First-principles data

Calculations on Fe4Re (Fmmm, #69) with r2SCAN yield a shear modulus of 84 GPa and a Young's modulus of 222 GPa.

Calculations on HoOBr (Pmmn) with r2SCAN+rVV10 (remark: 4f moments left out) yield a net moment of a free layer of 0 μB per nm².

Calculations on Nb2Si (I4/mcm) (no spin) with r2SCAN yield a volume of 16.3 Å³/atom.

With diffusion Monte Carlo on cohesion (with LDA's fixed nodes), we obtain for B3N3I2 (Pc) a cohesive energy by diffusion Monte Carlo of 5.49 eV per atom.

Calculations on H10Pd7Sr2 (P4/mmm, #123) with a learned potential, on a structure that the potential relaxed and DFT didn't yield a volume by a learned potential, on a structure that it relaxed and DFT didn't of 10.62 Å³ per atom, a formation energy by a learned potential, on a structure that it relaxed and DFT didn't of -0.251 eV per atom and an energy above rivals by a learned potential, on a structure that it relaxed and DFT didn't of 58 meV per atom.

With the RPA on the volume (on r2SCAN's orbitals), we obtain for La3O6Y (R-3, #148) a volume by the RPA of 17.47 Å³ per atom.

In the lab, O7Ti4 (triclinic, P-1) shows a density of 4.32 g/cm³ (X-ray density). Calculations on O7Ti4 (P1, #1) with r2SCAN+U yield a density of 4.26 g/cm³ and an energy above competing phases of 4 meV/atom.

Calculations on Sr2Nb2O5 (P4/mmm) with r2SCAN yield a density of 5.70 g/cm³, an energy above competing phases of 161 meV/atom, a cohesive energy of 6.16 eV/atom and a states at Fermi level of 0.25 per eV per atom.

Calculations on GeMoSe5 (P21/c) with r2SCAN+rVV10 yield a net moment of 0.00 μB/atom.

With r2SCAN, we obtain for Ba2Mn5N5 (I4/m, #87) an energy of formation of -0.64 eV/atom.

With r2SCAN, we obtain for CrO6RuSr2 (R-3, #148) a largest atomic moment of 2.16 μB, a magnetisation of 0.00 T and a lead of parallel spins over the best other order of -282 meV per magnetic atom.

With r2SCAN+rVV10, we obtain for Cr2IrSe5 (P-1, #2) a largest atomic moment of 2.91 μB, a magnetisation of 0.40 T, a size of the spin polarisation at Fermi level of 28 % and a lead of parallel spins over the best other order of 14.2 meV per magnetic atom.